Simulation summary

outward diffusion of H at the Al-terminated NiAl(100) surface, the most weakly bound atom of an adsorbed layer of 10.6 H atoms/nm² (7 per cell), with the others left on the surface, from its most stable site up to 2.15 Å deep to that on the surface, no tunneling
functional: rev-vdW-DF2 + harmonic transition-state theory
remark: not checked against measurements
lg(k/s⁻¹) at 200 °C: 12.2
lg(k/s⁻¹) at 300 °C: 12.4
lg(k/s⁻¹) at 400 °C: 12.6